Simulation summary

amorphous InGaZnO4 of low density (5.53 g/cm³), O atom (bonded to 1 In, 2 Ga and 1 Zn at 1.85 to 2.50 Å), defect-free, quenched sample 8 / r2SCAN with semicore states (remark: such values missed their lab check; a learned potential made the glass) / ¹⁷O quadrupolar coupling constant C_Q 2.75 MHz